DFT results

Zr2CaSrO6 [Imm2]; DFT-HSE06; theoretical VBM–CBM gap: 5.30 eV
Cd3BeO4 [I-42m], lattice fixed to that of BeZn3O4; r2SCAN+D3(BJ) (remark: without LO-TO splitting); highest phonon wavenumber at q = 0 (without LO–TO splitting): 1037 cm⁻¹